## Nb$_3$KO$_8$ [Cmcm]
HSE06 results
highest Γ-point phonon frequency including LO-TO splitting: 1028 1/cm

## CdCl$_2$ [R$\bar{3}$m]
revPBE results
remark: it relaxed far from the starting structure
highest Γ-point phonon frequency including LO-TO splitting: 213 1/cm

## ZrRb$_2$F$_6$ [P$\bar{3}$m1]
HSE06 results
highest Γ-point phonon frequency including LO-TO splitting: 579 1/cm

## orthorhombic PdSe$_2$
GGA-PBEsol results
remark: the same as without the splitting, since it is a metal in PBEsol
highest Γ-point phonon frequency including LO-TO splitting: 196 1/cm

## rocksalt InTe
HSE06+D3 results
remark: the same as without the splitting, since it is a metal in HSE06+D3
highest Γ-point phonon frequency including LO-TO splitting: 96.5 1/cm

## Co$_2$ZnO$_4$ [Fd$\bar{3}$m]
HSE06 results
highest Γ-point phonon frequency including LO-TO splitting: 749 1/cm

## Cs2AgBiBr6 [Fm-3m]
r2SCANh results
highest Γ-point phonon frequency including LO-TO splitting: 177 1/cm

## pyrope (Al$_2$Mg$_3$Si$_3$O$_{12}$)
revPBE results
highest Γ-point phonon frequency including LO-TO splitting: 1005 1/cm

## rocksalt KBr
BLYP results
highest Γ-point phonon frequency including LO-TO splitting: 145 1/cm
Γ-point LO phonon wavenumber: 145 1/cm
experiment: zone-centre LO phonon = 165 cm⁻¹ (infrared reflectivity oscillator fit)

## CrSc$_3$O$_6$ [R$\bar{3}$]
r2SCAN+D4 results
remark: with HSE06's ε∞
highest Γ-point phonon frequency including LO-TO splitting: 762 1/cm

## griceite (LiF)
BLYP results
highest Γ-point phonon frequency including LO-TO splitting: 612 1/cm
Γ-point LO phonon wavenumber: 612 1/cm
experiment: zone-centre LO phonon = 659 cm⁻¹ (NaCl type)

## nantokite (CuCl)
r2SCAN0 results
highest Γ-point phonon frequency including LO-TO splitting: 206 1/cm
Γ-point LO phonon wavenumber: 206 1/cm
experiment: zone-centre LO phonon = 210 cm⁻¹ (from spacing of broad-band emission structure, low temperature, luminescence phonon structure)